Hf2IrZn in Fm-3m by DFT (r2SCAN) -> volumetric mass density 14.46 g/cm3, E_hull (compound itself excluded from the hull) 118 meV atom⁻¹, cohesive energy 5.90 eV atom⁻¹, electronic density of states at the Fermi level N(E_F) 0.90 per eV per atom
Ta6CN2 in P-31m by r2SCAN+rVV10 -> volume per atom 13.4 A^3/atom
F-43m ZnSe(100) on a F-43m GaAs(100) substrate, coincidence cell 2 by r2SCAN+rVV10 with HSE06 band edges -> valence band lineup (ZnSe measured from GaAs) -0.611 eV, conduction band lineup (ZnSe measured from GaAs) 0.425 eV [expt.: the interface of GaAs with ZnSe: valence band offset 0.96 eV (GaAs's edge is the higher, (110) face, crystalline ZnSe deposited on hot GaAs(110), photoemission), conduction band offset 0.05 eV (ZnSe's edge is the higher, (100) face, crystalline ZnSe on GaAs(100), photoemission)]
P-3m1 HfSe2(0001) on a Cmcm Al2TiO5(011) substrate by r2SCAN+rVV10 with HSE06 band edges -> valence band lineup (HfSe2 measured from Al2TiO5) 1.35 eV, conduction band lineup (HfSe2 measured from Al2TiO5) -2.37 eV
Fd-3m Si(110) on a Pmc2_1 AlGaN2(100) [wurtzite (11-20)] substrate by r2SCAN+rVV10 with HSE06 band edges -> valence band lineup (Si measured from AlGaN2) 2.17 eV, conduction band lineup (Si measured from AlGaN2) -1.10 eV
Ti3P in P4_2/n by DFT (r2SCAN) -> net magnetization 0.00 Bohr magnetons per atom
LaErIr2 in P4/mmm, (210) surface by DFT-PBEsol -> γ_surf 1.34 J/m2
R-3m PdCoO2(0001) on P-3m1 Ti2O(0001), fit 3 by r2SCAN+rVV10 -> interfacial work of separation 7.39 J/m2, shortest distance across the interface 2.13 Å, Φ(PdCoO2) − Φ(Ti2O) 3.19 eV
Hf2Ti3ZnB8 in R-3m by DFT (r2SCAN) -> modulus of rigidity (G) 174 GPa, Young's modulus (Y) 407 GPa
film of Fm-3m Cu(111) on P-3m1 La2O3(0001) by r2SCAN+rVV10 with HSE06 band edges (remark: this method failed a lab check: a barrier's change between two metals on one substrate) -> Schottky barrier Φ_n 1.90 eV, Schottky barrier Φ_p 3.38 eV
Fm-3m SrF2(111)/Pbcn MgTe2O5(010) interface by r2SCAN+rVV10 -> interfacial work of separation 0.654 J/m2, shortest distance across the interface 1.94 Å, interface dipole (ID) -0.331 eV
Pbcn Mo2C(101)/R-3m BaSiF6(11-20) interface by r2SCAN+rVV10 (remark: this method failed a lab check: work of separation) -> interfacial work of separation 0.489 J/m2